[HSE06] P₂Si₇Zn (P-4m2, tetragonal): calculated minimum vertical gap between the valence and conduction bands = 0.85 eV, mass per unit volume = 2.73 g cm⁻³, energy relative to competing phases = 32 meV atom⁻¹